Calculated properties

gas-phase ion-pair formation e⁻ + BMe2(OH) → BMe(OH)⁺ + CH3⁻ + e⁻; CCSD(T)//ωB97X-D3(BJ) (remark: not checked against measurements); E<sub>th</sub> (thermochemical, 0 K): 10.55 eV
substitutional P at a site 2.1 Å below the Ru(0001) surface; BEEF-vdW on rescaled rev-vdW-DF2 geometries (remark: the same calculation in rev-vdW-DF2 missed its lab check on pure metals); substitution energy of P for Ru (P referenced to gas-phase PH<sub>3</sub> minus 3/2 H<sub>2</sub>, Ru to solid Ru): 0.08 eV; impurity segregation energy, E(this site) − E(same site type 4.2 Å deep): -0.29 eV
NiAl (nickel monoaluminide) (Pm-3m, No. 221), neutral Al vacancy (V<sub>Al</sub>); RPBE on r2SCAN geometries (remark: not checked against measurements; the vacancy reconstructs); formation energy relative to bulk Al: 2.08 eV
wurtzite Al0.75Sc0.25N with Be on 2.08% of the cation sites and O on 2.08% of the anion sites, stress-free, one quasi-random Al35Sc12BeN47O cell; r2SCAN+rVV10; cell volume normalised by the number of cation sites: 22.38 Å^3; ratio of lattice constants c/a: 1.547; internal parameter u averaged over the cell: 0.3906
Co(cyclo-C(CHCH<sub>3</sub>)CHCHCHCH)* → Co* + cyclo-C(CHCH<sub>3</sub>)CHCHCHCH* on Co(0001); r2SCAN+rVV10//rev-vdW-DF2 (remark: the same calculation in rev-vdW-DF2 missed its lab check; its magnetic state may differ from rev-vdW-DF2's); transition-state energy relative to the adsorbed reactant: 0.23 eV
aqueous half-reaction [MoO2F2(OH)(H2O)]⁻ + e⁻ ⇌ [MoOF2(OH)3]²⁻; ωB97M-V/SMD//B3LYP-D4 with 12 explicit outer waters (remark: the method's mean absolute error on like measurements is 0.19 V); E° vs SHE: 0.03 V
a free-standing (001) film of 6 cation layers cut from tetragonal (P42/nmc) Hf0.5Zr0.5O2, indexed on a 3.6 × 3.6 × 5.2 Å cell, Hf and Zr in alternate planes, at +3% biaxial strain, bare, held to its symmetry; r2SCAN+rVV10 (remark: not checked against measurements); E<sub>rel</sub> of the parent bulk at equal strain (ref. unstrained bulk m-phase, P21/c): 202.8 meV per cation
Zn–Sn pair (neutral atoms, isolated), energy: CM frame, scattering: classical, potential: repulsive part, state: lowest found; scalar-relativistic ωB97M-V (remark: not checked against measurements); σ<sub>m</sub> at 100 eV: 4.45 Å²; σ<sub>m</sub> at 300 eV: 2.86 Å²; σ<sub>m</sub> at 1000 eV: 1.56 Å²; σ<sub>m</sub> at 3000 eV: 0.823 Å²